At the transition-state theory on HSE06-D3(BJ)//r²SCAN+rVV10 level, the etch step (*O)3SiBr + HF(g) → (*O)2SiBrF + *OH (HF breaking the Si-O back bond) on (101)-oriented α-cristobalite SiO2 with 4.9 single surface silanol groups per square nanometer (1.63 nm² supercell) (remark: r2SCAN+rVV10 missed its lab check on barriers) shows a log10(r/s⁻¹) for barrier crossing per vacant site from the gas at 1 Torr and 25 °C of -15.4, a log10(r/s⁻¹) for barrier crossing per vacant site from the gas at 1 Torr and 250 °C of -7.9, a log10(r/s⁻¹) for barrier crossing per vacant site from the gas at 1 Torr and 600 °C of -3.8, a base-10 logarithm of the first-order rate constant in s⁻¹ for reaction of the adsorbed reactant at 25 °C of -14.4, a base-10 logarithm of the first-order rate constant in s⁻¹ for reaction of the adsorbed reactant at 250 °C of -3.0 and a base-10 logarithm of the first-order rate constant in s⁻¹ for reaction of the adsorbed reactant at 600 °C of 3.1.